First-principles data

1. Zn2TeS in P-4m2: MACE-MPA-0+D3(BJ) (machine-learned potential) alloy formation enthalpy from the F-43m parent compounds ZnTe and ZnS 64.24 meV atom⁻¹
2. ordered ZnTe0.75S0.25 in P-43m, #215: MACE-MPA-0 (machine-learned potential) alloy formation enthalpy from the F-43m parent compounds ZnTe and ZnS 38.25 meV atom⁻¹